Calculated properties

In the lab, RhAl (Pm-3m) shows a density of 8.1 g/cm³ (X-ray). With r2SCAN, we obtain for RhAl (rhodium aluminide) in R3̄m a lattice constant a of 4.209 Å, a lattice constant c of 5.160 Å, a density of 8.172 g/cm³, a mean distance to the nearest neighbour of 2.578 Å and a mean distance from Rh to its 8 nearest neighbours of 2.578 Å.
With r2SCAN, we obtain for W₂Cu in Fmmm a density of states within about 0.2 eV of the Fermi level of 0.591 states/eV per atom, a mean Fermi velocity of 5.596 10⁵ m/s, a shear modulus (Hill average) of 86.20 GPa, a Young's modulus (Hill average) of 232.5 GPa, a Poisson's ratio (Hill average) of 0.349 and a longitudinal speed of sound in a polycrystal of 4.773 km/s.